formula & case & functional & remark & result \\
\hline
non-crystalline InGaZnO$_4$ formed by cooling at 270 kelvin per picosecond & Zn atom (with a share of the trapped electrons; neighbours O at 2.06, 2.10 and 2.24 Å; nearest metal Zn at 2.57 Å; 1.67 Å from the defect) at an O vacancy (charge 0; the missing O was bonded to 1 In and 2 Zn; nearest metals Zn at 1.7 Å, Zn at 1.7 Å, In at 2.5 Å, Ga at 3.6 Å and Zn at 3.6 Å) & LAK on r²SCAN geometries & such values missed their lab check; a learned potential made the glass & ⁶⁷Zn quadrupole coupling C_Q (eQV_zz/h) 19.6 MHz; electric field gradient asymmetry parameter 0.77 \\
SiO$_2$ in the amorphous state & one NH3 molecule, at one cell's lowest site, centred 2.22 Å from the nearest atom of the undisturbed glass, closest contact N to Si 2.02 Å, at rest & r²SCAN+rVV10 & a learned potential made the glass & 7th highest harmonic frequency of the guest (host atoms fixed) 790 1/cm; 8th highest harmonic frequency of the guest (host atoms fixed) 740 1/cm; 9th highest harmonic frequency of the guest (host atoms fixed) 380 1/cm; 10th highest harmonic frequency of the guest (host atoms fixed) 280 1/cm; 11th highest harmonic frequency of the guest (host atoms fixed) 220 1/cm; 12th highest harmonic frequency of the guest (host atoms fixed) 170 1/cm \\
baddeleyite-type hafnium oxide & complex of a substitutional C impurity at the O site and a substitutional F impurity at the O site (CO–FO), in its lowest form at each charge & HSE & the pair may not be bound; the supercell may bias an open shell's anisotropy; not checked against measurements & shift of the defect formation energy on -1.5% hydrostatic volume change, q = +4, Fermi level pinned at the valence band maximum 7 meV; shift of the defect formation energy on +1.5% hydrostatic volume change, q = +4, Fermi level pinned at the valence band maximum -78 meV; change in defect formation energy at -2% biaxial strain in the (001) plane for charge state +4, with the Fermi level at the VBM -92 meV; change in defect formation energy at +2% biaxial strain in the (001) plane for charge state +4, with the Fermi level at the VBM -239 meV; strain-induced shift in formation energy for charge state q = +4 with E$_F$ at the valence band maximum, uniaxial stress along [100], ε = -1% -75 meV; strain-induced shift in formation energy for charge state q = +4 with E$_F$ at the valence band maximum, uniaxial stress along [100], ε = +1% 56 meV \\